- Cu (space group Fm-3m), free-standing 0.76 nm thick (110) film, 6 atomic layers, with 5.5 O atoms/nm² adsorbed in an ordered layer on the top face, 300 K, current along [001]: RPBE on rescaled r2SCAN geometries (remark: not checked against measurements) ballistic electrical conductance per unit width with a rigid -0.2 eV shift of the Fermi level 4.85 G₀/nm, ballistic electrical conductance per unit width with a rigid -0.1 eV shift of the Fermi level 5.74 G₀/nm, ballistic electrical conductance per unit width with a rigid +0.1 eV shift of the Fermi level 5.46 G₀/nm, ballistic electrical conductance per unit width with a rigid +0.2 eV shift of the Fermi level 5.41 G₀/nm
- TaN (space group P-6m2), free-standing 0.72 nm thick (0001) film, 5 atomic layers, both faces Ta-terminated, 300 K, current along [1-100]: PBEsol + non-self-consistent spin-orbit coupling on rescaled r2SCAN geometries (remark: not checked against measurements; functionals differ widely on its moments) ballistic conductance per unit width G/W 8.06 G₀/nm, area-normalized ballistic conductance 0.870 ×10¹⁵ S/m², (G_bal/A)/(G_bal/A)_bulk 45.9, bulk-normalized conductivity (CRTA, same τ as bulk) 45.1
- RuAl (space group Pm-3m), free-standing 1.05 nm thick (110) film, 5 atomic layers, with 7.9 O atoms/nm² adsorbed in an ordered layer on the top face, 300 K, current along [001]: PBEsol on rescaled r2SCAN geometries (remark: not checked against measurements; functionals differ widely on its moments) ballistic electrical conductance per unit width with a rigid -0.2 eV shift of the Fermi level 18.0 G₀/nm, ballistic electrical conductance per unit width with a rigid -0.1 eV shift of the Fermi level 17.7 G₀/nm, ballistic electrical conductance per unit width with a rigid +0.1 eV shift of the Fermi level 14.2 G₀/nm, ballistic electrical conductance per unit width with a rigid +0.2 eV shift of the Fermi level 13.2 G₀/nm
- metallic silver (space group Fm3̄m), unsupported 1.42-nm-thick nanosheet with (111) faces, made, 6 atomic layers thick, [101̄] transport direction, T = 300 K: PBEsol + non-self-consistent spin-orbit coupling on rescaled r2SCAN geometries (remark: not checked against measurements) ballistic conductance per unit width G/W 16.7 G₀/nm, area-normalized ballistic conductance 0.923 ×10¹⁵ S/m², (G_bal/A)/(G_bal/A)_bulk 0.998, bulk-normalized conductivity (CRTA, same τ as bulk) 0.949
- gold (space group Fm3̄m), unsupported 0.95-nm-thick nanosheet with (111) faces, made, 4 atomic layers thick, [12̄1] transport direction, T = 300 K: r2SCAN (remark: not checked against measurements) ballistic electrical conductance per unit width with a rigid -0.2 eV shift of the Fermi level 10.4 G₀/nm, ballistic electrical conductance per unit width with a rigid -0.1 eV shift of the Fermi level 10.5 G₀/nm, ballistic electrical conductance per unit width with a rigid +0.1 eV shift of the Fermi level 10.9 G₀/nm, ballistic electrical conductance per unit width with a rigid +0.2 eV shift of the Fermi level 11.0 G₀/nm
- elemental rhodium (space group Fm3̄m), unsupported 1.75-nm-thick nanosheet with (110) faces, made, 13 atomic layers thick, [001] transport direction, T = 300 K: r2SCAN (remark: not checked against measurements; magnetic here, unlike the bulk, perhaps spuriously; functionals differ widely on its moments) ballistic conductance per unit width G/W 25.5 G₀/nm, area-normalized ballistic conductance 1.13 ×10¹⁵ S/m², (G_bal/A)/(G_bal/A)_bulk 0.475, bulk-normalized conductivity (CRTA, same τ as bulk) 0.269, relative contribution of the higher-conductance spin channel to the ballistic conductance 50 %
- wolfram (space group Im3̄m), unsupported 0.67-nm-thick nanosheet with (110) faces, made, slab of 3 atomic layers, ordered F adlayer (7 atoms/nm²) on the top surface, 300 K, transport along [11̄1̄]: PBEsol on rescaled r2SCAN geometries (remark: not checked against measurements) ballistic electrical conductance per unit width with a rigid -0.2 eV shift of the Fermi level 10.4 G₀/nm, ballistic electrical conductance per unit width with a rigid -0.1 eV shift of the Fermi level 9.12 G₀/nm, ballistic electrical conductance per unit width with a rigid +0.1 eV shift of the Fermi level 8.39 G₀/nm, ballistic electrical conductance per unit width with a rigid +0.2 eV shift of the Fermi level 9.32 G₀/nm
- Ir (space group Fm-3m), free-standing 0.89 nm thick (111) film, 4 atomic layers, 300 K, current along [10-1]: RPBE on rescaled r2SCAN geometries (remark: not checked against measurements) ballistic conductance per unit width G/W 19.2 G₀/nm, area-normalized ballistic conductance 1.65 ×10¹⁵ S/m², (G_bal/A)/(G_bal/A)_bulk 0.830, bulk-normalized conductivity (CRTA, same τ as bulk) 0.654
- Os (space group P63/mmc), free-standing 3.02 nm thick (0001) film, 14 atomic layers, 300 K, current along [1-100]: PBEsol + non-self-consistent spin-orbit coupling on rescaled r2SCAN geometries (remark: not checked against measurements) ballistic conductance per unit width G/W 45.6 G₀/nm, area-normalized ballistic conductance 1.17 ×10¹⁵ S/m², (G_bal/A)/(G_bal/A)_bulk 1.07, bulk-normalized conductivity (CRTA, same τ as bulk) 0.973
- cobalt disilicide (space group Fm3̄m), unsupported 3.07-nm-thick nanosheet with (111) faces, made, 30 atomic layers thick, terminated on each side by Si 0.77 Å above the next Co plane before relaxation, ordered top-side F adsorption at 8.2×10¹⁴ atoms/cm², [12̄1] transport at 300 K: PBEsol on rescaled r2SCAN geometries (remark: not checked against measurements) ballistic electrical conductance per unit width with a rigid -0.2 eV shift of the Fermi level 31.1 G₀/nm, ballistic electrical conductance per unit width with a rigid -0.1 eV shift of the Fermi level 30.0 G₀/nm, ballistic electrical conductance per unit width with a rigid +0.1 eV shift of the Fermi level 26.1 G₀/nm, ballistic electrical conductance per unit width with a rigid +0.2 eV shift of the Fermi level 23.9 G₀/nm
- rhodium aluminide (space group Pm3̄m), unsupported 4-nm-thick nanosheet with (110) faces, made, 19 atomic layers thick, [001] transport direction, T = 300 K: RPBE on rescaled r2SCAN geometries (remark: not checked against measurements) ballistic electrical conductance per unit width with a rigid -0.2 eV shift of the Fermi level 21.8 G₀/nm, ballistic electrical conductance per unit width with a rigid -0.1 eV shift of the Fermi level 23.8 G₀/nm, ballistic electrical conductance per unit width with a rigid +0.1 eV shift of the Fermi level 27.6 G₀/nm, ballistic electrical conductance per unit width with a rigid +0.2 eV shift of the Fermi level 32.4 G₀/nm
- cobalt monoaluminide (space group Pm3̄m), unsupported 0.8-nm-thick nanosheet with (110) faces, made, 4 atomic layers thick, [11̄0] transport direction, T = 300 K: RPBE on rescaled PBEsol geometries (remark: not checked against measurements) ballistic conductance per unit width G/W 5.76 G₀/nm, area-normalized ballistic conductance 0.549 ×10¹⁵ S/m², (G_bal/A)/(G_bal/A)_bulk 1.31, bulk-normalized conductivity (CRTA, same τ as bulk) 0.916
- titanium disilicide (space group Fddd), unsupported 1.98-nm-thick nanosheet with (111) faces, made, a < b < c, 32 atomic layers thick, both surfaces Si-terminated, cut 0.28 Å above the next Si plane, T = 300 K, transport along [101̄]: PBEsol on rescaled r2SCAN geometries (remark: not checked against measurements; partly reconstructed from the ideal cut) ballistic conductance per unit width G/W 10.8 G₀/nm, area-normalized ballistic conductance 0.423 ×10¹⁵ S/m², (G_bal/A)/(G_bal/A)_bulk 0.723, bulk-normalized conductivity (CRTA, same τ as bulk) 0.436
- moly disilicide (space group I4/mmm), unsupported 1.95-nm-thick nanosheet with (001) faces, made, 15-atomic-layer slab, both surfaces Si-terminated, unrelaxed spacing of 1.29 Å to the subsurface Mo layer, T = 300 K, transport along [010]: PBEsol on rescaled r2SCAN geometries (remark: not checked against measurements) ballistic conductance per unit width G/W 5.41 G₀/nm, area-normalized ballistic conductance 0.215 ×10¹⁵ S/m², (G_bal/A)/(G_bal/A)_bulk 1.82, bulk-normalized conductivity (CRTA, same τ as bulk) 1.58
- NiAl (space group Pm-3m), free-standing 3.04 nm thick (110) film, 15 atomic layers, with 8.6 N atoms/nm² adsorbed in an ordered layer on the top face, 300 K, current along [001]: PBEsol on rescaled r2SCAN geometries (remark: not checked against measurements) ballistic electrical conductance per unit width with a rigid -0.2 eV shift of the Fermi level 33.0 G₀/nm, ballistic electrical conductance per unit width with a rigid -0.1 eV shift of the Fermi level 33.4 G₀/nm, ballistic electrical conductance per unit width with a rigid +0.1 eV shift of the Fermi level 30.4 G₀/nm, ballistic electrical conductance per unit width with a rigid +0.2 eV shift of the Fermi level 28.8 G₀/nm
- Al3Sc (space group Pm-3m), free-standing 0.71 nm thick (111) film, 3 atomic layers, with 3.5 F atoms/nm² adsorbed in an ordered layer on the top face, 300 K, current along [1-21]: r2SCAN (remark: not checked against measurements) ballistic conductance per unit width G/W 2.60 G₀/nm, area-normalized ballistic conductance 0.284 ×10¹⁵ S/m², (G_bal/A)/(G_bal/A)_bulk 0.506, bulk-normalized conductivity (CRTA, same τ as bulk) 0.218